Calculated properties

r²SCAN molecular dynamics gives the recoil ejection of O from the surface of fluorinated bixbyite Y₂O₃(111) with 3.1 bridging F per nm² (kick along the outward normal to the O atom, which has 3 O-Y bonds to the surface and lies 0.55 Å below the highest atom, 1.94 nm² cell at 0 K, one trajectory after a recoil of 10.79 eV) a local magnetic moment in the atomic spheres of the O at 48.38 fs of 1.07 Bohr magnetons, a local magnetic moment in the atomic spheres of the O at 59.63 fs of 1.14 Bohr magnetons and a local magnetic moment in the atomic spheres of the O at 71.72 fs of 1.17 Bohr magnetons.